First-principles data

## monoclinic KS<sub>2</sub>O<sub>3</sub> [Cc]
r²SCAN shifted to the HSE06 gap results
absorption threshold for vertical transitions at α = 1 μm⁻¹: 5.15 eV
calculated absorption onset relative to the band gap: 0.04 eV
absorption threshold for vertical transitions at α = 10 μm⁻¹: 5.39 eV
direct optical absorption coefficient α at λ = 589 nm: 0.00 per μm
ideal solar cell efficiency for a 0.5 μm thick absorber with direct absorption only: 0.0 %

## Y3Ag2 [I4/mmm]
r2SCAN results
average volume per atom: 25.8 A^3/atom